Task: estimate the r²SCAN result for Sc5Cu2 (space group C2/c).
Answer: spectral width of the indefinite-permittivity range 0.00 eV and average imaginary part of the interband relative permittivity (800–2500 nm) 33

Q: What does HSE06 give for monoclinic Cs2VBr4F2 (space group C2/m)?
A: The largest unsigned sphere-projected magnetic moment among vanadium sites is 0.77 Bohr magnetons.

Q: What does r2SCAN shifted to the HSE06 gap give for alpha-GaO(OH) (space group Pnma)?
A: The direct absorption edge (α = 1 μm⁻¹) is 5.57 eV, the theoretical onset–gap separation (E_onset − E_gap) is 0.11 eV, the direct absorption edge (α = 10 μm⁻¹) is 6.28 eV, the direct optical absorption coefficient α at λ = 589 nm is 0.00 per μm and the photovoltaic efficiency limit of a 0.5 μm film from direct optical transitions is 0.0 %.

Q: What does r²SCAN give for tetragonal Ta5Mn4Co (space group P4/mmm)?
A: The elastic modulus c11 is 462 GPa, the elastic modulus c12 is 136 GPa, the elastic modulus c13 is 144 GPa, the elastic modulus c33 is 441 GPa, the elastic modulus c44 is 99.4 GPa and the elastic modulus c66 is 104 GPa.

Q: What does r2SCAN+rVV10 give for ZrGeSeS3 (space group Cmc21)?
A: The electron effective mass m* is 0.71 m0.

Q: What does r2SCAN+U give for rhombohedral In2AlVO6 (space group R3)?
A: The electron effective mass m* is 0.54 m0.

Task: estimate the r2SCAN+rVV10 result for K4TlI5 (space group I4/m).
Answer: elastic modulus c11 33.2 GPa, elastic modulus c12 8.3 GPa, elastic modulus c13 3.1 GPa, elastic modulus c33 38.4 GPa, elastic modulus c44 3.3 GPa and elastic modulus c66 8.4 GPa

Q: What does HSE06 give for rhombohedral CeCu2Cl6 (space group R3)?
A: The theoretical lowest direct bandgap is 1.75 eV, the theoretical E_g (with SOC) is 1.52 eV and the theoretical minimum vertical band gap in the presence of SOC is 1.54 eV.

Q: What does r²SCAN give for tetragonal YMn4Ga4Al4 (space group I4/mmm)?
A: The interband contribution to ε_2 at 3 eV is 17 and the interband contribution to ε_2 at 5 eV is 12.

Q: What does r²SCAN give for NiRu2Ir3 (space group C2/m)?
A: The interband contribution to ε_2 at 0.5 eV is 186, the interband contribution to ε_2 at 0.75 eV is 146, the interband contribution to ε_2 at 1 eV is 118, the interband contribution to ε_2 at 1.25 eV is 80, the interband contribution to ε_2 at 1.5 eV is 60 and the interband contribution to ε_2 at 2 eV is 39.

Task: estimate the r2SCAN+rVV10 result for monoclinic KLiUSe3 (space group P2_1/m).
Answer: U 6d projected DOS at the Fermi level (states/eV per U atom) 0.14, U 5f projected DOS at the Fermi level (states/eV per U atom) 2.19 and Se 4p projected DOS at the Fermi level (states/eV per Se atom) 0.053

Q: What does r2SCAN+rVV10 give for rhombohedral Li2CaPbBr6 (space group R3)?
A: The volume is 28.1 Å^3/atom.

Q: What does r2SCAN+rVV10 give for rhombohedral CaHgBr2 (space group R-3m)?
A: The first-neighbor distance r(Ca–Br) is 2.88 angstrom and the first-neighbor distance r(Hg–Br) is 3.84 angstrom.

Q: What does r²SCAN give for orthorhombic V6MoRh (space group Cmmm)?
A: The first-neighbor distance r(V–Mo) is 2.56 angstrom, the shortest V–V distance is 2.58 angstrom and the first-neighbor distance r(V–Rh) is 2.61 angstrom.

Q: What does r2SCAN+rVV10 give for triclinic Hg(PF6)I (space group P1)?
A: The mean Bader atomic volume of mercury is 23.3 Å3, the mean Bader atomic volume of phosphorus is 2.2 Å3, the mean Bader atomic volume of iodine is 41.5 Å3 and the mean Bader atomic volume of fluorine is 14.2 Å3.

Q: What does r2SCAN+U give for trigonal NaMgCrF6 (space group P-31c)?
A: The m*_DOS (electrons) is 26 m0, the conduction band effective density of states N_c at 300 K is 3.3e+21 cm^-3, the energy distance to the next-lowest conduction band with the same spin orientation is 0.00 eV, the separation between the spin-up and spin-down conduction band minima is 0.81 eV, the hole effective mass is 35 m0 and the density-of-states mass m_d* for holes is 26 m0.